Calculations on NbPBr (P$\bar{6}$m2) with LDA yield a computed band gap of 0.0 eV.